When Ti5Si3N (space group P63/mcm) is calculated with DFT-r2SCAN, the per-atom electron population of the occupied Ti(3d) states is 2.9, the barycentre of the filled part of the Ti 3d band referenced to the Fermi energy is -2.07 eV, the per-atom electron population of the occupied Si(3p) states is 3.1, the barycentre of the filled part of the Si 3p band referenced to the Fermi energy is -3.10 eV, the per-atom electron population of the occupied N(2p) states is 4.1 and the barycentre of the filled part of the N 2p band referenced to the Fermi energy is -4.86 eV.
When Ga1 Mo1 Pt6 (space group P4/mmm) is calculated with DFT-r2SCAN, the per-atom electron population of the occupied Mo(4d) states is 5.0, the barycentre of the filled part of the Mo 4d band referenced to the Fermi energy is -3.66 eV, the per-atom electron population of the occupied Pt(5d) states is 8.9, the barycentre of the filled part of the Pt 5d band referenced to the Fermi energy is -3.93 eV, the per-atom electron population of the occupied Ga(4s) states is 1.3 and the barycentre of the filled part of the Ga 4s band referenced to the Fermi energy is -7.44 eV.
We ran r2SCAN+rVV10 on Pb3 Ra1 Se4 (space group Cmmm) and found that its per-atom electron population of the occupied Pb(6s) states is 2.0, its occupied Pb 6s band centre relative to the VBM is -7.19 eV, its per-atom electron population of the occupied Pb(6p) states is 1.6, its per-atom electron population of the occupied Se(4p) states is 4.8 and its occupied Se 4p band centre relative to the VBM is -1.78 eV.
We ran DFT-r2SCAN on Au4 Cu15 Ge1 (space group P4/mmm) and found that its per-atom electron population of the occupied Cu(3d) states is 9.8, its barycentre of the filled part of the Cu 3d band referenced to the Fermi energy is -2.86 eV, its per-atom electron population of the occupied Au(5d) states is 9.7, its barycentre of the filled part of the Au 5d band referenced to the Fermi energy is -5.22 eV, its per-atom electron population of the occupied Ge(4s) states is 1.6 and its barycentre of the filled part of the Ge 4s band referenced to the Fermi energy is -9.11 eV.
When CdBiSb (space group P-1) is calculated with r2SCAN+rVV10, the per-atom electron population of the occupied Cd(4d) states is 10, the barycentre of the filled part of the Cd 4d band referenced to the Fermi energy is -9.17 eV, the per-atom electron population of the occupied Bi(6s) states is 1.9, the barycentre of the filled part of the Bi 6s band referenced to the Fermi energy is -10.97 eV, the per-atom electron population of the occupied Bi(6p) states is 3.3 and the barycentre of the filled part of the Bi 6p band referenced to the Fermi energy is -2.79 eV.
When Cu1 La1 Ni4 (space group P-6m2) is calculated with DFT-r2SCAN, the per-atom electron population of the occupied Cu(3d) states is 9.7 and the barycentre of the filled part of the Cu 3d band referenced to the Fermi energy is -3.33 eV.
We ran DFT-r2SCAN on Co1 Cu1 In4 Sc2 (space group Amm2) and found that its per-atom electron population of the occupied Sc(3d) states is 1.8, its barycentre of the filled part of the Sc 3d band referenced to the Fermi energy is -1.64 eV, its per-atom electron population of the occupied Co(3d) states is 8.0, its barycentre of the filled part of the Co 3d band referenced to the Fermi energy is -1.36 eV, its per-atom electron population of the occupied Cu(3d) states is 9.7 and its barycentre of the filled part of the Cu 3d band referenced to the Fermi energy is -3.56 eV.
We ran DFT-r2SCAN on Pd7Ge2Bi (space group I4/mmm) and found that its per-atom electron population of the occupied Bi(6s) states is 1.7, its barycentre of the filled part of the Bi 6s band referenced to the Fermi energy is -11.33 eV, its per-atom electron population of the occupied Bi(6p) states is 3.1 and its barycentre of the filled part of the Bi 6p band referenced to the Fermi energy is -4.22 eV.
When As2 Co1 Sc2 (space group P6₃/mmc) is calculated with DFT-r2SCAN, the per-atom electron population of the occupied Sc(3d) states is 1.9, the barycentre of the filled part of the Sc 3d band referenced to the Fermi energy is -2.61 eV, the per-atom electron population of the occupied Co(3d) states is 7.9, the barycentre of the filled part of the Co 3d band referenced to the Fermi energy is -1.99 eV, the per-atom electron population of the occupied As(4s) states is 1.6 and the barycentre of the filled part of the As 4s band referenced to the Fermi energy is -11.53 eV.
When ErBiW2O9 (space group Pnma) is calculated with DFT-r2SCAN, the per-atom electron population of the occupied W(5d) states is 3.1, the occupied W 5d band centre relative to the VBM is -4.36 eV, the per-atom electron population of the occupied O(2p) states is 4.8 and the occupied O 2p band centre relative to the VBM is -2.62 eV.
We ran r2SCAN+rVV10 on Ca1 Cu1 (space group P6₃/mmc) and found that its per-atom electron population of the occupied Cu(3d) states is 9.9 and its barycentre of the filled part of the Cu 3d band referenced to the Fermi energy is -3.20 eV.
We ran DFT-r2SCAN on N2 Ti1 V1 (space group P4/mmm) and found that its per-atom electron population of the occupied Ti(3d) states is 2.4, its barycentre of the filled part of the Ti 3d band referenced to the Fermi energy is -4.45 eV, its per-atom electron population of the occupied V(3d) states is 3.5, its barycentre of the filled part of the V 3d band referenced to the Fermi energy is -3.10 eV, its per-atom electron population of the occupied N(2p) states is 4.2 and its barycentre of the filled part of the N 2p band referenced to the Fermi energy is -5.50 eV.
When Fe8 Mg1 Sc3 (space group R3m) is calculated with DFT-r2SCAN, the per-atom electron population of the occupied Sc(3d) states is 2.0, the barycentre of the filled part of the Sc 3d band referenced to the Fermi energy is -1.60 eV, the per-atom electron population of the occupied Fe(3d) states is 6.8 and the barycentre of the filled part of the Fe 3d band referenced to the Fermi energy is -2.19 eV.
When Ba2Ir3PtSn4 (space group P-4m2) is calculated with DFT-r2SCAN, the per-atom electron population of the occupied Sn(5s) states is 1.5, the barycentre of the filled part of the Sn 5s band referenced to the Fermi energy is -7.75 eV, the per-atom electron population of the occupied Sn(5p) states is 2.8 and the barycentre of the filled part of the Sn 5p band referenced to the Fermi energy is -3.29 eV.
When Ba3Ag3Al8 (space group Immm) is calculated with DFT-r2SCAN, the per-atom electron population of the occupied Ba(5p) states is 6.0, the barycentre of the filled part of the Ba 5p band referenced to the Fermi energy is -13.92 eV, the per-atom electron population of the occupied Ag(4d) states is 9.8, the barycentre of the filled part of the Ag 4d band referenced to the Fermi energy is -5.72 eV, the per-atom electron population of the occupied Al(3p) states is 2.5 and the barycentre of the filled part of the Al 3p band referenced to the Fermi energy is -2.93 eV.
We ran r2SCAN+rVV10 on Cl2 Ge1 I1 K1 (space group P2₁/m) and found that its per-atom electron population of the occupied K(3p) states is 6.0, its occupied K 3p band centre relative to the VBM is -12.83 eV, its per-atom electron population of the occupied Ge(4s) states is 1.8, its occupied Ge 4s band centre relative to the VBM is -6.14 eV, its per-atom electron population of the occupied Ge(4p) states is 1.8 and its per-atom electron population of the occupied I(5p) states is 5.3.
When Ba2 Pt4 Sn3 Y1 (space group P-4m2) is calculated with DFT-r2SCAN, the per-atom electron population of the occupied Ba(5p) states is 6.0, the barycentre of the filled part of the Ba 5p band referenced to the Fermi energy is -13.54 eV, the per-atom electron population of the occupied Y(4d) states is 2.1, the barycentre of the filled part of the Y 4d band referenced to the Fermi energy is -2.77 eV, the per-atom electron population of the occupied Pt(5d) states is 9.2 and the barycentre of the filled part of the Pt 5d band referenced to the Fermi energy is -3.25 eV.
When Br5 In2 Na1 Pb1 (space group Cmc2₁) is calculated with r2SCAN+rVV10, the per-atom electron population of the occupied Pb(6s) states is 2.0, the occupied Pb 6s band centre relative to the VBM is -7.40 eV, the per-atom electron population of the occupied Pb(6p) states is 1.4, the per-atom electron population of the occupied In(5s) states is 1.9, the occupied In 5s band centre relative to the VBM is -2.53 eV and the per-atom electron population of the occupied In(5p) states is 0.9.
When Cl4 O1 Re1 (space group P2₁/c) is calculated with r2SCAN+rVV10, the per-atom electron population of the occupied Re(5d) states is 4.5, the occupied Re 5d band centre relative to the VBM is -5.03 eV, the per-atom electron population of the occupied O(2p) states is 4.3, the occupied O 2p band centre relative to the VBM is -5.11 eV, the per-atom electron population of the occupied Cl(3p) states is 5.3 and the occupied Cl 3p band centre relative to the VBM is -2.63 eV.
When Ge1 Ni4 Sb1 (space group Cmcm) is calculated with DFT-r2SCAN, the per-atom electron population of the occupied Ni(3d) states is 8.9, the barycentre of the filled part of the Ni 3d band referenced to the Fermi energy is -2.10 eV, the per-atom electron population of the occupied Ge(4s) states is 1.6, the barycentre of the filled part of the Ge 4s band referenced to the Fermi energy is -9.14 eV, the per-atom electron population of the occupied Ge(4p) states is 2.9 and the barycentre of the filled part of the Ge 4p band referenced to the Fermi energy is -3.96 eV.
When Dy2Be2GeO7 (space group P-421m) is calculated with DFT-r2SCAN, the per-atom electron population of the occupied Dy(5d) states is 1.1, the occupied Dy 5d band centre relative to the VBM is -2.25 eV, the per-atom electron population of the occupied Ge(4s) states is 0.5, the occupied Ge 4s band centre relative to the VBM is -7.13 eV, the per-atom electron population of the occupied Ge(4p) states is 1.0 and the occupied Ge 4p band centre relative to the VBM is -4.29 eV.
We ran r2SCAN+rVV10 on Cs3 Sb2 Sc1 (space group Ibam) and found that its per-atom electron population of the occupied Cs(5p) states is 6.0, its occupied Cs 5p band centre relative to the VBM is -9.84 eV, its per-atom electron population of the occupied Sc(3d) states is 1.6, its occupied Sc 3d band centre relative to the VBM is -1.07 eV, its per-atom electron population of the occupied Sb(5s) states is 1.7 and its occupied Sb 5s band centre relative to the VBM is -7.90 eV.
When Ni2PtSn (space group P4/mmm) is calculated with DFT-r2SCAN, the per-atom electron population of the occupied Sn(5p) states is 2.8 and the barycentre of the filled part of the Sn 5p band referenced to the Fermi energy is -4.83 eV.
When K3LiHg2F9 (space group P-3m1) is calculated with DFT-r2SCAN, the per-atom electron population of the occupied K(3p) states is 6.0, the barycentre of the filled part of the K 3p band referenced to the Fermi energy is -11.40 eV, the per-atom electron population of the occupied Hg(5d) states is 9.7, the barycentre of the filled part of the Hg 5d band referenced to the Fermi energy is -4.87 eV, the per-atom electron population of the occupied F(2p) states is 5.7 and the barycentre of the filled part of the F 2p band referenced to the Fermi energy is -2.62 eV.